Computed values

monoclinic HfO₂, Agᵢ center, charge +2, spin 1/2, about Ci symmetry, nucleus: Hf with 7 O at 2.02 to 2.31 Å, 3.31 Å from the atom with the most spin, mean of 2 alike
functional: r2SCAN on HSE06 geometries
remark: hardly checked against measurements for such a metal; the isotropic part lacks core polarization
isotropic hyperfine coupling constant of ¹⁷⁷Hf: -4.30 MHz
¹⁷⁷Hf anisotropic hyperfine parameter b (A∥ = a + 2b): -0.14 MHz

amorphous 2:3:1 indium-gallium-zinc oxide, O atom (bonded to 2 In and 1 Ga; 2.83 Å from the defect) at an O vacancy holding one H (charge +1; as H on metal; the missing O was bonded to 1 In, 2 Ga and 1 Zn; nearest metals Ga at 2.0 Å, Zn at 2.1 Å, In at 2.3 Å, Ga at 2.4 Å and Ga at 3.4 Å)
functional: DFT-r2SCAN
remark: not checked against measurements; a learned potential made the glass; includes a lasting rearrangement of the glass; without the cell's charged background, about 0.2 eV higher per unit of positive charge; with the core hole its sign may differ
initial-state O 1s core-level shift (CLS) from the mean O binding energy in the defect-free film: -0.27 eV
initial-state O 1s core-level binding energy shift relative to the same atom in the defect-free structure: 0.18 eV

O interstitial defect near the interface between SiO₂ and the underlying Si₃N₄, 5.8 Å into the amorphous SiO2 from interface 1, bonded to 1 O + 1 Si at charge 0, bonded to 2 Si at charge -2
functional: DFT-HSE06
remark: one site in one model; the defect moves or rebonds away from this site; its depth differs with its charge; this method missed its lab check; includes rebonding
configuration coordinate displacement ΔQ for the 0/-2 transition: 17.9 amu^½ Å

3C-SiC in F-43m, Au on Si's site, net spin 1 μB at charge +2 and 2 μB at charge +1
functional: DFT-r2SCAN
remark: one charge would lose its carrier to a band; such energies were too low in their lab check
Eem for electron capture at q = +2 (vertical, if radiative): 1.62 eV
vertical photoionization energy for hole emission from charge state +2: 0.10 eV

bixbyite In₂O₃ in Ia3̄, No. 206, Ag_In center, in its lowest form at each charge
functional: DFT-HSE06
remark: the supercell may bias an open shell's anisotropy; not checked against measurements
(0/-1) charge transition level above the VBM at -1.5% hydrostatic volume change: 1.982 eV
(0/-1) charge transition level above the VBM at +1.5% hydrostatic volume change: 1.883 eV
Ev-referenced 0/-1 charge-state transition energy at -2% biaxial strain in the (001) plane, most favourable orientation: 1.959 eV
Ev-referenced 0/-1 charge-state transition energy at +2% biaxial strain in the (001) plane, most favourable orientation: 1.855 eV
CTL (0/-1) from the valence band edge at -1% strain, [110] uniaxial loading, most favourable orientation: 1.979 eV
CTL (0/-1) from the valence band edge at +1% strain, [110] uniaxial loading, most favourable orientation: 1.959 eV

clean NiAl(110), ordered monolayer of the carboxylic acid C13H10O2 (R-COOH → RCOO* + ½ H2, R = biphenyl-4-yl), 3.46 molecules per nm², 2 per cell
functional: rev-vdW-DF2
mean number of surface anchoring bonds: 2 per molecule
average length of the bonds between the molecule's oxygen and surface aluminum: 1.90 angstrom

an As dangling bond (backed by one As, one Ga and one In) with O in place of the As near the interface of Al2O3 on As-terminated In0.5Ga0.5As(001), 1.3 Å into the In0.5Ga0.5As from interface 2, the lower As-terminated (001) face of In0.5Ga0.5As against Al2O3
functional: TASK
remark: one site in one model; the defect moves or rebonds away from this site; the same calculation in HSE06 missed its lab check
(-1/-2) charge transition level above the VBM of In₀.₅Ga₀.₅As: 0.42 eV

ζ-Nb₂O₅, Ce_Nb center, with the pure elements as reservoirs
functional: rev-vdW-DF2 with HSE06 band edges
remark: not checked against measurements
energy of defect formation with the Fermi level at the gap centre: 0.26 eV
energetically most favorable charge state, Fermi level halfway between VBM and CBM: -1 e

NO adsorbed on Ir(111) precovered with 1.9 (EtCp) per nm², 1.61 nm² cell
functional: rev-vdW-DF2
remark: the layer rearranges into a lower form than its reference
Bader charge on the adsorbate (net): -0.66 e
adsorption-induced work function change: 0.16 eV
maximum harmonic vibrational wavenumber of the adsorbate: 1355 1/cm

Al₂O₃ (amorphous, 7.2 surface OH per nm²), Cl atom (bonded to Ta) of intact adsorbed TaCl5, coverage 0.90 per nm²
functional: PBEsol ΔSCF on r2SCAN+rVV10 geometries
remark: not checked against measurements; one small patch, and a learned potential made the glass; the surface is metastable, as it has a lower form; a bond of the surface opens
Cl 2p3/2 BE shift from the 5-atom average of Cl bonded to Ta in gas-phase TaCl₅: -3.22 eV

Re on Pd's site in amorphous Pd80Si20, mean over sites
functional: PBEsol on r2SCAN geometries
remark: not checked against measurements; a learned potential made the glass
site-substitution energy against elemental bulk Re and Pd: 1.84 eV

elementary step CH₃CH₂I* → CH₂CH₂I* + H* on CH₂CHCH₂-covered Rh(111) with 3.0 preadsorbed CH₂CHCH₂ per nm², 1.01 nm² cell
functional: harmonic transition-state theory on optB88-vdW//rev-vdW-DF2
remark: the same calculation in rev-vdW-DF2 missed its lab check on clean surfaces' barriers; the layer rearranges into a higher form than its reference, and a lower one may exist; an adsorbed state may be short-lived
log10 of the site-normalized backward rate constant in s⁻¹ at unit coverages, 300 °C: 6.9

elementary step *SiCl₃I → *SiCl₂I + *Cl on the Si/Ti-terminated (131) facet of TiSi₂ (C54 structure, a < b < c)
functional: r2SCAN+rVV10//rev-vdW-DF2
remark: not checked against measurements; an adsorbate has partly split
ΔE_rxn (species adsorbed separately): -1.57 eV

amorphous Ga-Zn mixed oxide with a molar Ga-to-Zn ratio of 1:5, O atom (bonded to 1 Ga and 3 Zn; 3.36 Å from the defect) at an O vacancy with one H 2.3 Å away (charge -1; as H on metal; the missing O was bonded to 1 Ga and 3 Zn; the metals nearest to the vacant site are Zn at 1.3 Å, Ga at 1.5 Å, Zn at 2.0 Å, Zn at 2.4 Å and Zn at 3.5 Å)
functional: DFT-r2SCAN
remark: such values missed their lab check; a learned potential made the glass; metals trap two of the electrons, and in HSE06 such forms are almost never as stable as charge +1
¹⁷O quadrupolar coupling constant C_Q: 2.29 MHz
EFG asymmetry parameter η: 0.37

reactant complex of the gas-phase ligand exchange MoHCp(CO)3 + Al(CH3)3 → Mo(CH3)Cp(CO)3 + AlH(CH3)2, singlet
functional: PBE0-D3(BJ)//ωB97X-D3(BJ)
remark: not checked against measurements
298 K enthalpy referenced to the isolated reactants: -37.8 kJ mol⁻¹

sphalerite-type ZnS(110) with a 2:1 mix of molecular and dissociated (SH + H) H₂S, totaling one molecule per surface Zn, band of the Hf-Cl stretch of Cl bonded to Hf (mixed with the Zn-S stretch of SH bonded to Hf and Zn; one mode per cell) at the reacting site after the step S-H* + HfCl4 → S-HfCl3* + HCl, 1.2 nm² cell
functional: DFT-PBEsol
remark: the product may have lower forms
⟨d⟩ of the stretching bonds: 2.372 angstrom

bare AlN(10-10), ordered monolayer of the thiol C10H5F17S (R-SH → RS* + H*, R = 1H,1H,2H,2H-perfluorodecyl, H* on a surface anion), 3.24 molecules per nm², 1 per cell
functional: optB88-vdW on rev-vdW-DF2 geometries
remark: not checked against measurements
ΔE_rxn per molecule (vs uncoated surface + gas, negative if favourable): -4.30 eV

Cu in Fm-3m, ordered alloy with Hf on 1 of 16 Cu sites, neutral Cu15Hf cell of symmetry Im-3m, in tension along [110], other stresses relaxed
functional: DFT-r2SCAN
volume change at 6% tensile strain: 1.1 %
volume change at 6.8% tensile strain: 1.1 %
volume change at 7.5% tensile strain: 1.1 %

reaction Hf(MeCp)2(CH3)* → Hf(MeCp)(CH3)* + (MeCp)* on Hf/N-terminated HfN(100)
functional: RPBE//rev-vdW-DF2
remark: DFT didn't follow the whole path
activation barrier relative to the adsorbed reactant: 0.71 eV

amorphous 3:1:1 indium-gallium-zinc oxide, O atom (neighbours Zn at 1.84 Å (which has 4 O), Ga at 1.87 Å (4 O), In at 2.16 Å (6 O); 2.16 Å from the defect) at an O vacancy (charge +2; the missing O was bonded to 1 In, 1 Ga and 1 Zn; nearest metals In at 2.1 Å, Ga at 2.1 Å, Zn at 2.4 Å, In at 3.2 Å and Ga at 3.3 Å), 1 eV broadening, energy scale calibrated to ZnO's measured peak
functional: r2SCAN with half a core hole
remark: such values missed their lab check; a learned potential made the glass
oxygen K-edge photoabsorption onset (defined by σ reaching 0.25 Mb): 531.75 eV
center of mass of the O K-edge XAS spectrum between 528 and 548 eV: 538.98 eV
O K-edge XAS peak position (1st of 4 peaks): 533.4 eV
O K-edge photoabsorption peak location (no. 2 of 4): 535.0 eV
O K-edge absorption peak energy (3rd of 4 peaks): 536.5 eV
energy position of peak 4 of 4 in the O K-edge X-ray absorption near-edge structure: 543.8 eV

added Pd atom in a-TiSi, relaxed from the largest voids, mean over sites
functional: RPBE on r2SCAN geometries
remark: the same calculation in r2SCAN missed its lab check; a learned potential made the glass; single hops understate the barrier to diffusion
lowest barrier for a single hop: 1.14 eV
solution energy at the easiest hop's saddle against bulk Pd: 0.46 eV

amorphous Ta2O5 with 4.7 OH per nm², reacted HCl (split into Cl (on Ta) and H (on O)), coverage 0.79 per nm²
functional: r2SCAN on r2SCAN+rVV10 geometries
remark: one small patch, and a learned potential made the glass; the surface is metastable, as it has a lower form; other products may be lower
E_vac(with adsorbate) − E_vac(without adsorbate): 0.45 eV

beta-Ga₂O₃ (010) (clean surface), C atom (bonded to H and 2 O, and to O of the surface) of intact adsorbed HCOOH, coverage 0.73 per nm²
functional: PBEsol ΔSCF on r2SCAN+rVV10 geometries
remark: not checked against measurements; the surface is metastable, as it has a lower form; at best metastable, as a reacted form is lower; a bond of the surface opens
ΔBE(C 1s) vs. C bonded to H and 2 O in HCOOH(g): -0.94 eV

amorphous In-Zn mixed oxide with a molar In-to-Zn ratio of 1:1, In atom (bonded to 6 O; 3.85 Å from the defect) at an O vacancy holding one H (charge +1; as H on metal; the missing O was bonded to 1 In and 2 Zn; nearest metals Zn at 1.8 Å, In at 2.1 Å, Zn at 2.4 Å, Zn at 3.4 Å and Zn at 3.5 Å)
functional: DFT-r2SCAN
remark: such values missed their lab check, which had only other elements; a learned potential made the glass; the structure isn't a minimum in HSE06
¹¹⁵In NMR quadrupolar coupling parameter C_Q: -192 MHz
EFG asymmetry parameter η: 0.65

trigonal vanadium nitride V₂N in P3̄1m, No. 162, silver diffusion via vacancies, on V's site, paired with a vacancy of V
functional: optB86b-vdW on r2SCAN geometries
remark: not checked against measurements; activation energies built on it missed their lab check
3D migration barrier: 2.74 eV
peak energy of the highest impurity–vacancy exchange step, measured from the most strongly bound impurity–vacancy pair: 1.42 eV

W thermal ALD on W(110) with WBr₅ as the precursor and H₂O as the co-reactant, doses: 10 Pa for 2 s then 100 Pa for 10 s, with 5 s purges
functional: a mean-field microkinetic model on rev-vdW-DF2 (worse than guessing on published processes)
remark: this model missed its lab check; saturation is unsure, as dense layers rebuild the surface; no growth of W; that may be false, as this functional puts deposition too far uphill
net W deposition per ALD cycle at 100 °C: 0.00 atoms/nm²

gas-phase protolysis TiCpCl3 + HCl → TiCl4 + CpH
functional: transition-state theory with Eckart tunneling on CCSD(T)//ωB97X-D3(BJ)
remark: the same calculation in ωB97M-V missed its lab check on rates; its basis overbinds saddles with such heavy atoms, so the barrier is probably too low
log10 k at 100 °C (high-pressure limit, k in cm³ molecule⁻¹ s⁻¹): -36.1
log10 k at 200 °C (high-pressure limit, k in cm³ molecule⁻¹ s⁻¹): -31.4
log10 k at 300 °C (high-pressure limit, k in cm³ molecule⁻¹ s⁻¹): -28.3
log10 k at 400 °C (high-pressure limit, k in cm³ molecule⁻¹ s⁻¹): -26.1

gaseous Cr(thd)3, from the crystal with space group C2/c, 4 formula units per primitive cell, hypothetical packing copied from the Sc analogue, an ordered model of a disordered crystal
functional: rev-vdW-DF2
permanent electric dipole moment (μ): 0.65 D
⟨Cr–O⟩: 1.946 angstrom

gaseous Pd(OH), name: hydroxopalladium
functional: binary-encounter-Bethe (BEB) theory on G0W0 levels//ωB97X-D3(BJ)
remark: not checked against measurements
electron-impact total ionization cross section (TICS) at 10 eV: 0.158 Å²
electron-impact total ionization cross section (TICS) at 12 eV: 0.899 Å²
electron-impact total ionization cross section (TICS) at 15 eV: 2.27 Å²
electron-impact total ionization cross section (TICS) at 20 eV: 4.27 Å²
electron-impact total ionization cross section (TICS) at 30 eV: 6.74 Å²
electron-impact total ionization cross section (TICS) at 50 eV: 8.78 Å²

gas-phase formation of MoCl₂I₂ and HCl from MoCl₃I and HI by protonolysis
functional: transition-state theory with Eckart tunneling on PW6B95-D3(BJ)//ωB97X-D3(BJ)
remark: the same calculation in ωB97M-V missed its lab check on rates; part of the path wasn't followed, so the barrier may be higher
log10 k at 100 °C (high-pressure limit, k in cm³ molecule⁻¹ s⁻¹): -20.0
log10 k at 200 °C (high-pressure limit, k in cm³ molecule⁻¹ s⁻¹): -18.6
log10 k at 300 °C (high-pressure limit, k in cm³ molecule⁻¹ s⁻¹): -17.7
log10 k at 400 °C (high-pressure limit, k in cm³ molecule⁻¹ s⁻¹): -17.0

tetragonal P4mm PbZr₀.₅Ti₀.₅O₃(001) ferroelectric capacitor with Cr(001) electrodes under short-circuit boundary conditions, 16 cation planes thick, ending in (Zr,Ti)O2 below and PbO above, ordered alloy, bcc Cr strained to fit the film, abrupt single-domain model, polarized toward the top interface
functional: LDA on r2SCAN+rVV10 geometries
remark: not checked against measurements; sensitive to spin; a band edge may be pinned at the Fermi level
Ez in the film (+z along the out-of-plane polarization): -0.4 MV/cm

CH₃CH₂O on Ru(0001) with 1.9 preadsorbed MeCp ligands per nm², 1.59 nm² cell
functional: optB88-vdW//rev-vdW-DF2
remark: the same calculation in rev-vdW-DF2 missed its lab check on clean surfaces; the clean surface's cell may differ in width
adsorption energy relative to that on the clean surface (positive = destabilized): 0.05 eV